{"formula": "alpha-cristobalite SiO2 (101) surface carrying 4.9 × 10¹⁴ single silanols/cm²", "case": "band of the bend of OH bonded to Si (mixed with the Si-O stretch of OH bonded to Si; the higher in wavenumber of 2 such; one mode per cell) at the reacting site after the step O-HfI3* + H2S → O-HfI2(SH)* + HI (earlier: HfI4 binds at O-H and loses I as HI), lateral cell size 1.6 nm²", "xc": "r2SCAN+rVV10", "remark": "not checked against measurements; the product may have lower forms", "integrated IR absorption intensity per cell, polarised along the surface normal [km/mol]": 4.1}